Calculated properties

formula	symmetry	system	method	remark	result	experiment
ScS2	P-3m1, no. 164	(10-10) surface plane	DFT (PBE)	-	surface energy 0.12 J/m²	-
B-type CoSi2 contact to 3 × 10²⁰ cm⁻³ doped Si with 1/3 monolayer of P in atomic plane 0	-	-	DFT (PBEsol)	-	work of separation 2.83 J/m²; Fermi level's depth in the slab's own bands 0.00 eV	-
PbF4	I4/mmm	-	DFT (r2SCAN)	-	density 6.39 g/cm³; energy above competing phases 21 meV/atom; cohesive energy 3.26 eV/atom	density = 6.7 g/cm³ (293 K), cohesive energy = 3.02 eV per atom (heats of formation)
OsLaGe2	P2_1/m, no. 11	(100) surface plane	DFT (r2SCAN)	-	adsorption energy of whole CH4 in r2SCAN -0.19 eV	-
LaMgPbSb	P4/nmm	-	DFT (r2SCAN)	-	net moment 0.00 μB per atom	-
Si: the Si(001) surface with 1 C, 1 O and 2 H added, and 1 Si removed, structure 103e7a	-	-	our DFT code (PBEsol)	-	energy from the start 0.00 eV	-
W2ScB4	Immm, no. 71	-	DFT (r2SCAN)	-	energy of formation -0.66 eV per atom	-
MgK2Cl4	I4/mmm, no. 139	-	TASK	-	calculated excess of the least direct gap over the band gap in TASK 0.25 eV	-
layer of sphalerite-structure BN 3.3 micrometres thick containing 7 × 10¹⁵ dopants per cubic centimetre	-	-	Band-to-band tunnelling model with HSE06 gap and PBE momentum matrix elements	an upper limit	log10 of the tunnelling current at breakdown -20 A/cm²	-
Pd4As3Te2	R3m, no. 160	-	DFT (r2SCAN)	-	energy of formation -0.28 eV per atom	-
crystal of GaAs with beryllium doping of 10^19.08 per cm³, thermally annealed at 550 °C following 880 °C growth at anion share 0.53 under hydrogen at 10^−1 bar	-	-	VASP (PBEsol)	-	log10 of the holes per cm³ 19.08; acceptor level 0.0202 eV; log10 of the compensating charge per cm³ 14.48; supersaturation -0.879 eV	-
Zn3Cs2S4	Ibam, no. 72	-	DFT (r2SCAN)	-	density 4.23 g/cm³; energy above competing phases -35 meV/atom; cohesive energy 3.13 eV/atom	density = 4.22 g/cm³ (Cs2Mn3S4 type, directly measured density)
TaO(AsO4)	P4/n	neutral O vacancy, O-rich	DFT (r2SCAN)	-	defect formation energy 2.59 eV	-
Ti2ScSb	Cmcm, no. 63	-	r2SCAN+rVV10, with faces that a learned potential relaxed and DFT didn't	-	formation energy of a 5 nm particle, from slabs that a learned potential relaxed and DFT didn't -0.389 eV per atom	-
PuNiAl	P-62m	-	DFT (r2SCAN)	-	energy of formation -0.47 eV per atom	-
RuB2S3	P6_322, no. 182	(10-10) surface plane	DFT (r2SCAN)	-	surface energy 0.59 J/m²	-
RhRe	Pmma, no. 51	-	DFT (r2SCAN)	-	net moment 0.00 μB per atom	-
WC on 1.8 nm HfO2 and 0.7 nm SiO2, cap plane with 1 Sc, oxygen plane with 3 N	-	-	our DFT code (r2SCAN)	-	threshold voltage 0.276 V; log10 of the gate leakage -3.79 A/cm²; effective work function 4.48 eV	-
Ag7Sb	Pmmn, no. 59	-	DFT (r2SCAN)	-	density 9.90 g/cm³; energy above competing phases 29 meV/atom; cohesive energy 2.80 eV/atom; states at Fermi level 0.30 per eV per atom	-
RhKGe	Pnma, no. 62	-	DFT (r2SCAN)	-	net moment 0.00 μB per atom	-
MoMg6H12	R-3, no. 148	point defect H_i	the study of a defect (r2SCAN+rVV10, against HSE06's band edges)	-	defect's formation energy in mid-gap, under the growth that favours it 0.14 eV	-
CuLiSe	P4/nmm, no. 129	-	hybrid DFT (HSE06)	-	calculated least direct gap 1.81 eV	-
InTlBr4Cl2	C2, no. 5	-	r2SCAN+rVV10	-	net moment 0.00 μB per atom	-
aluminum antimonate	P2_12_12, no. 18	(011) surface plane	r2SCAN+rVV10	-	surface energy 1.78 J/m²	-